Simulation summary

Within DD-r2SCAN, the N_C–H_i center in 4H-silicon carbide (P63mc) (at a cubic (k) C lattice site, total spin moment 1 μB in the +1 charge state and 0 μB in the 0 charge state) (remark: one charge is never the lowest (negative U)) is found to have a (+1/0) donor level above the valence band of 0.58 eV and a (+1/0) donor level below the conduction band of 2.92 eV.
The point defect Re_Hf in m-hafnia (most stable configuration of each charge state) was studied in HSE (remark: not checked against measurements), where its (0/-1) acceptor level above the valence band equals 4.65 eV, its pressure coefficient of ε(0/-1) − EV equals 12 meV/GPa and its pressure coefficient of EC − ε(0/-1) equals -12 meV/GPa.
Within DD-RSH-CAM, the point defect Li_Si in alpha-quartz silicon dioxide (remark: the host's gap may be too wide) is found to have a (-2/-3) triple acceptor level above the valence band of 7.06 eV and a (-2/-3) triple acceptor level below the conduction band of 3.87 eV.
The point defect C_N in β-silicon nitride (N site type: 3 × Si at mean 1.73 Å, spin polarization 1 μB at q = 0 and 0 μB at q = -1, metastable minimum used for q = -1) was studied in HISS (remark: this method missed its lab check), where its (0/-1) acceptor level above the valence band equals 3.07 eV and its (0/-1) acceptor level below the conduction band equals 3.55 eV.
an adatom of H on free-standing monolayer WS2 (2H) under 2% biaxial compression was studied in rev-vdW-DF2 (remark: such values missed their lab check), where its (0/-1) acceptor level above the valence band equals 1.59 eV, its (0/-1) acceptor level below the conduction band equals 0.28 eV and its (0/-1) charge transition level relative to the vacuum level equals -4.25 eV.
As measured, GaN (P63mc) has a defect level below the conduction band of 0.4 eV (for C, donor, tentatively Ga site). The point defect C_Ga in wurtzite gallium(III) nitride (P63mc) was studied in DD-RSH-CAM + a hydrogenic model with r2SCAN's band mass (remark: this method missed its lab check), where its (+1/0) donor level above the valence band equals 3.61 eV and its (+1/0) donor level below the conduction band equals 0.03 eV.
The point defect P_i in C-type scandia was studied in HSE (remark: a lower state may be missing; the host's gap may be too narrow; this method missed its lab check), where its (+3/+1) transition level above the valence band equals 3.57 eV, its (+3/+1) transition level below the conduction band equals 2.14 eV, its (+1/-1) transition level above the valence band equals 3.94 eV and its (+1/-1) transition level below the conduction band equals 1.78 eV.
Ca on C's site in C (Fd-3m) was studied in G0W0 from r2SCAN + r2SCAN relaxation energies (remark: not converged with the cell's size; the host's gap may be too narrow; not checked against measurements), where its (-1/-2) double acceptor level above the valence band equals 4.31 eV.
Within r2SCAN with HSE06 band edges, interstitial Ni in Pb2ZrTiO6 (R3m) (remark: a lower state may be missing; less sure for a partly filled d or f shell; the host's gap is unsure) is found to have a (+4/+3) transition level above the valence band of 0.66 eV, a (+4/+3) transition level below the conduction band of 3.22 eV, a (+3/+2) triple donor level above the valence band of 1.13 eV, a (+3/+2) triple donor level below the conduction band of 2.75 eV, a (+2/+1) double donor level above the valence band of 2.15 eV and a (+2/+1) double donor level below the conduction band of 1.73 eV.
Within r²SCAN, one N atom replacing one O atom in a-Ga2O3 (at the oxygen site whose three bonds to gallium measured 1.86, 1.90 and 1.92 Å before defect formation) (remark: a learned potential made the glass; not checked against measurements, and a related check on crystals missed; one site in one model) is found to have a (+1/-1) transition level above the valence band of 0.91 eV.
Tc on Al's site in wurtzite AlN (P63mc) (in its lowest form at each charge) was studied in r²SCAN (remark: not checked against measurements), where its (+2/+1) double donor level above the valence band equals 1.50 eV, its pressure coefficient of ε(+2/+1) − EV equals -5 meV/GPa and its pressure coefficient of EC − ε(+2/+1) equals 47 meV/GPa.
a substitutional nitrogen impurity (N_O) in low-density (5.24 g cm⁻³) amorphous InGaZnO4 (O site, first shell in the undefected cell: 2 Ga at 1.86, 1.90 Å + 2 Zn at 2.03, 2.27 Å) was studied in HSE (remark: a learned potential made the glass; not checked against measurements, and a related check on crystals missed; one site in one model; includes a lasting rearrangement of the glass), where its (+1/-1) transition level above the valence band equals 1.04 eV.
Within DD-r2SCAN, interstitial Ca in diamond cubic Si (Fd-3m) (in its lowest form at each charge) (remark: the spin is unsure) is found to have a (+1/0) donor level above the valence band of 1.06 eV, a pressure coefficient of ε(+1/0) − EV of -17 meV/GPa and a pressure coefficient of EC − ε(+1/0) of 0 meV/GPa.
The C_O–Si_Hf center in monoclinic HZO (HfZrO4) (Pc) (ordered alloy, lowest-energy configuration for each charge state) was studied in DD-r2SCAN (remark: its two charges lie on unlike sites or axes; not checked against measurements), where its (+1/-2) transition level above the valence band equals 3.93 eV, its pressure coefficient of ε(+1/-2) − EV equals 11 meV/GPa and its pressure coefficient of EC − ε(+1/-2) equals 2 meV/GPa.
Within HSE, the point defect Ca_Ti in rutile titania (P42/mnm) (remark: the host's gap is unsure) is found to have a (0/-2) transition level above the valence band of 0.34 eV and a (0/-2) transition level below the conduction band of 3.07 eV.
Within r2SCAN+rVV10 with spin–orbit coupling, Se-site vacancy in a freestanding monolayer of the 1T polytype of HfSe2 (remark: a shallow level, mostly set by the cell's size; depends on the cell's size; such values missed their lab check) is found to have a (+2/+1) double donor level above the valence band of 0.30 eV, a (+2/+1) double donor level below the conduction band of 0.49 eV, a (+2/+1) charge transition level relative to the vacuum level of -5.42 eV, a (+1/0) donor level above the valence band of 0.60 eV, a (+1/0) donor level below the conduction band of 0.19 eV and a (+1/0) charge transition level relative to the vacuum level of -5.12 eV.
Within HSE, the point defect Mg_Hf in 1T-hafnium disulphide is found to have a (0/-2) transition level above the valence band of 0.51 eV and a (0/-2) transition level below the conduction band of 1.33 eV.
Within rev-vdW-DF2, an adatom of Ti on free-standing monolayer 1T-ZrSe2 (remark: such values missed their lab check) is found to have a (0/-1) acceptor level above the valence band of 0.48 eV, a (0/-1) acceptor level below the conduction band of -0.03 eV, a (0/-1) charge transition level relative to the vacuum level of -5.28 eV, a (-1/-2) double acceptor level above the valence band of 0.73 eV, a (-1/-2) double acceptor level below the conduction band of -0.27 eV and a (-1/-2) charge transition level relative to the vacuum level of -5.03 eV.
Within HSE, the point defect La_Y in monoclinic Al3YN4 (Cm) (ordered alloy) (remark: less sure for a partly filled d or f shell; the host's gap may be too narrow) is found to have a (+1/0) donor level above the valence band of 0.51 eV and a (+1/0) donor level below the conduction band of 3.23 eV.
In the lab, GaAs (F-43m) shows a defect level above the valence band of 0.6 eV (for Ti, donor, substitutional, DLTS) and a defect level below the conduction band of 1 eV (for Ti, donor, substitutional, DLTS and capacitance transient). Within HSE, the point defect Ti_Ga in zinc-blende gallium(III) arsenide (F-43m) (spin state with total moment 0 μB for defect charge +1 and 1 μB for defect charge 0) is found to have a (+1/0) donor level above the valence band of 0.29 eV and a (+1/0) donor level below the conduction band of 1.06 eV.
Within HSE, the Al_Zr–H_i center in monoclinic zirconium dioxide (P21/c) (most stable configuration of each charge state) (remark: not checked against measurements) is found to have a (0/-2) transition level above the valence band of 4.37 eV, a pressure coefficient of ε(0/-2) − EV of 3 meV/GPa and a pressure coefficient of EC − ε(0/-2) of -6 meV/GPa.
Within rev-vdW-DF2, a vacancy of Mo beside an adatom of H in free-standing monolayer 2H-MoS2 (remark: such values missed their lab check) is found to have a (-1/-2) double acceptor level above the valence band of 2.02 eV, a (-1/-2) double acceptor level below the conduction band of -0.29 eV and a (-1/-2) charge transition level relative to the vacuum level of -4.14 eV.
Within HSE, C on Al's site next to interstitial O in α-Al2O3 (R-3c) (in its lowest form at each charge) (remark: not checked against measurements) is found to have a (-1/-3) transition level above the valence band of 5.44 eV, a pressure coefficient of ε(-1/-3) − EV of 25 meV/GPa and a pressure coefficient of EC − ε(-1/-3) of 26 meV/GPa.